Calculated properties

[rev-vdW-DF2] CH₃C(CH₂)OH adsorbate on Ir(100): shortest bond from adsorbate C to surface Ir = 2.11 Å, shortest bond from adsorbate O to surface Ir = 2.27 Å, longest C-C bond length within the adsorbate = 1.51 Å, C-O bond length within the adsorbate = 1.48 Å